Simulation summary

Calculations on an O atom (bonded to 3 In at 2.04 to 2.15 Å) in amorphous InGaZnO4 of low density (5.24 g/cm³) (defect-free, quenched sample 8) with r2SCAN with semicore states (remark: such values missed their lab check; a learned potential made the glass) yield a ¹⁷O quadrupole coupling C_Q (eQV_zz/h) of 5.18 MHz.
Calculations on a H–Si defect pair (H_i–Si_Al) in corundum (aluminum(III) oxide) (charge +1, spin 1/2, about C1 symmetry) with PBEsol on HSE06 geometries (remark: this charge is never the stable one) yield a total spin population on the Al atoms of 0.03 electrons, a total spin population on the H atoms of 0.61 electrons, a total spin population on the O atoms of 0.36 electrons and a total spin population on the Si atoms of 0.00 electrons.
Calculations on an O atom (bonded to 4 Hf at 2.15 to 2.32 Å; 5.4 Å into the monoclinic HfO2 from the interface) in a stack of monoclinic HfO2(001) slab supported on non-crystalline SiO2 with PBEsol ΔSCF on HSE06 geometries (remark: atoms' shifts narrowly missed their lab check; one small model of the interface) yield a ΔBE of O 1s (reference: mean line inside monoclinic HfO2) of 0.27 eV, an initial-state part of the O 1s shift (relative to the mean line inside the monoclinic HfO2) of 0.30 eV and a final-state (screening) part of the O 1s shift (relative to the mean line inside the monoclinic HfO2) of -0.03 eV.
With ωB97X-D3(BJ), we obtain for gaseous Cu(C2H5)(acac) (acac: acetylacetonate) an electric dipole magnitude of 2.12 D.
With ωB97X-D3(BJ), we obtain for the gas-phase oxidative addition Rh(EtCp) + Si2H6 → Rh(EtCp)(SiH3)2 a q(Rh) (Hirshfeld, reactant 1) of 0.23 e, a d(Si–Si) of the reacting bond in the second reactant of 2.33 Å, a second-reactant Si–Si Mayer bond order for the bond that reacts of 0.95 and a Hirshfeld partial charge on Si at the reaction site of the second reactant of 0.2 e.
Calculations on the gas-phase dissociative ionization e⁻ + SiMe(NH2)3 → Si(NH2)3⁺ + CH3 + 2 e⁻ with ωB97M-V//ωB97X-D3(BJ) (remark: not checked against measurements) yield a thermochemical onset at 0 K of 9.32 eV.
With PBEsol (partly with r2SCAN force constants) + T-matrix and Boltzmann transport, we obtain for Be substituting for Ga in wurtzite gallium mononitride (charge -1, no free-carrier scattering, averaged over directions) (remark: the same calculation in r2SCAN missed its lab check on dopants that give free carriers; the defect's scattering is probably a little low) a critical defect concentration for a 10% drop in κ_L at 300 K of 1.6e+19 cm^-3 and a critical defect concentration for a 50% drop in κ_L at 300 K of 2.9e+20 cm^-3.
Calculations on substitutional Ru at the Co site 0.9 Å below the Co/Si-terminated CoSi(100) surface with RPBE on rescaled rev-vdW-DF2 geometries (remark: the same calculation in rev-vdW-DF2 missed its lab check on pure metals) yield a segregation energy relative to the equivalent site 4.3 Å below the surface (negative if this site is favored) of -0.35 eV.
With r2SCAN+rVV10, we obtain for H/NiAl(110) with 8.7 H atoms nm⁻² adsorbed on the originally clean surface (0.92 nm² cell) a broken backbonds per supercell of 0.0.
Calculations on Si substituting for Hf in orthorhombic HfO2 (hafnium(IV) oxide) (space group Pca21, #29) (charge +1, spin 1/2, about C1 symmetry, nucleus: Hf with 7 O at 2.10 to 2.24 Å, 3.62 Å from the atom with the most spin) with PBEsol on HSE06 geometries (remark: the electron may be partly the host's own) yield a Voronoi atomic spin population ρ of 0.000 electrons.
Calculations on the gas-phase reaction CoCl2(PH3) → CoCl2 + PH3 with r2SCAN-D4//PBE0-D3(BJ) (remark: this method missed its lab check) yield a reaction enthalpy for bond cleavage at 298 K of 72.1 kJ/mol.
With HISS, we obtain for an O vacancy near the interface of amorphous ZrO2 on amorphous SiO2 (0.3 Å into the amorphous ZrO2 from interface 1, total charge +2, reaction: H in the O vacancy + H on a nearby anion → the vacancy + H2) (remark: one path at one site in one model; not checked against measurements) a back-reaction barrier, E_b,rev of 1.73 eV.